First-principles data

compound	space group	system	method	remark	result
amorphous SiO2 with 4.1 OH per nm²	-	C atom (in C2H6NSb; bonded to 3 H and N; one of 2 alike) of the adsorbed product of the step O-H* + O-Sb(NMe2)2* → (O)2Sb(NMe2)* + HNMe2 (earlier: Sb(NMe2)3 binds at O-H and loses NMe2 as HNMe2), coverage 0.69 per nm²	r2SCAN+rVV10	one small patch, and a learned potential made the glass; the surface is metastable, as it has a lower form; the product may have lower forms	smallest bond length d(C–H) 1.09 Å; distance from C to its farthest bonded H neighbor 1.10 Å; C-N bond distance 1.45 Å; vertical distance above the highest heavy atom of the adsorbate-free surface 2.3 Å
cobalt monosilicide	P2₁3	freestanding 1.1-nm-thick (100)-oriented thin film, 20-atomic-layer slab, both surfaces Co/Si-terminated and cut 0.87 Å above the next Co/Si layer, ordered Cl adlayer on the top surface at 5.2 atoms/nm²	r2SCAN	this method missed its lab check on elements' work functions; magnetic here, unlike the bulk, perhaps spuriously	average work function of the top and bottom surfaces 4.93 eV
CF4 adsorbed on Pt(111)	-	-	optB88-vdW//rev-vdW-DF2	the same calculation in rev-vdW-DF2 missed its lab check on binding energies	Gibbs free energy change on adsorption (harmonic) at 200 °C and 10 Pa 0.81 eV; Gibbs free energy change on adsorption (harmonic) at 300 °C and 10 Pa 1.01 eV; Gibbs free energy change on adsorption (harmonic) at 400 °C and 10 Pa 1.21 eV
cadmium telluride	F4̄3m	(100) biaxial tension, equal in-plane strains, zero out-of-plane normal stress	r2SCAN	not checked against measurements; approximate; only a few wavevectors were tested	σ_true at first loss of stability (by phonon softening) 6.23 GPa; biaxial ε_eng at instability onset 19.9 %
tetragonal germanium dioxide	-	vanadium substituting for Ge, lowest-energy configuration for each charge state	r2SCAN	not checked against measurements	E(0/-) - E_VBM 2.19 eV; ∂(ε(0/-1) − E_VBM)/∂P 18 meV/GPa; pressure coefficient of the (0/-1) transition level relative to the conduction band, as depth below the CBM 33 meV/GPa
Al4Ca	I4/mmm	interstitial N next to a vacancy of Ca	LAK + defect scattering theory	not checked against measurements; probably only metastable against splitting into two defects	Δρ_0,avg/c in the dilute limit 43.1 μΩ cm per at.%
the reaction chd* → cyclo[CH2CHCHCHCHCH]* + H* on Ru(0001) precovered with 2.9 PF3 per nm²	-	1.02 nm² cell, chd: 1,3-cyclohexadiene	harmonic transition-state theory on RPBE//rev-vdW-DF2	may be too fast, as any rise to the separated fragments isn't counted	log10 of the forward rate constant in s⁻¹ at 200 °C 12.3; log10 of the forward rate constant in s⁻¹ at 300 °C 12.5; log10 of the forward rate constant in s⁻¹ at 400 °C 12.6
bare C-type (bixbyite) In₂O₃(111)	-	etch step *OH + *OH → *O + H2O(g) (H2O forming from OH and a neighbouring OH; once the site has reacted with 2 HCl), supercell cross-section 1.78 nm²	r2SCAN+rVV10	not checked against measurements; the initial surface may have a lower form	kinetic barrier 1.52 eV